[r²SCAN] a-Al-Zr-Hf-Si-O (cation ratio Al:Zr:Hf:Si = 36:29:18:17) (remark: a learned potential made the glass): static k value = 12.4
[r²SCAN] a-Ti-Ta-Zn-O (cation ratio Ti:Ta:Zn = 72:15:13) (remark: a learned potential made the glass): static k value = 29.1
[r2SCAN with HSE06's shift] amorphous Si86Ca14 oxynitride with 17% N (remark: a learned potential made the glass): calculated Tauc-plot optical bandgap = 5.63 eV, n at 633 nm = 1.601
[r2SCAN+rVV10] amorphous germanium-arsenic-tellurium (8 at.% Ge, 39 at.% As and 53 at.% Te) (remark: a learned potential made the glass): volumetric mass density = 5.320 g/cm^3, Young's modulus E = 19.6 GPa, mean coordination number = 2.59, mean nearest-neighbour bond distance = 2.627 angstrom, formation energy relative to the pure elements = 0.0992 eV per atom
[r2SCAN with HSE06's shift] a-Si-Sr-Al-O (cation ratio Si:Sr:Al = 62:32:6) (remark: a learned potential made the glass): calculated Tauc-plot optical bandgap = 6.11 eV, n at 633 nm = 1.578
[r²SCAN] a-ITZO (Zn:In:Sn = 80:10:10) (remark: a learned potential made the glass): static k value = 12.6
[r²SCAN] a-Si31B3.4O62.3N3.3 (remark: a learned potential made the glass): static k value = 4.01
[r2SCAN+rVV10] amorphous germanium-arsenic-selenium (34 at.% Ge, 28 at.% As and 38 at.% Se) (remark: a learned potential made the glass): volumetric mass density = 4.668 g/cm^3, Young's modulus E = 27.5 GPa, mean coordination number = 2.97, mean nearest-neighbour bond distance = 2.450 angstrom, formation energy relative to the pure elements = -0.0609 eV per atom